Calculated properties

| compound | system | method | remark | substitutional energy [eV] |
|---|---|---|---|---|
| gamma-magnesium orthosilicate | scandium atom occupying a magnesium lattice site, on 1 of 8 sublattice sites | r2SCAN+rVV10 | doubtful: it includes the strain energy of another functional's geometry | 0.7 |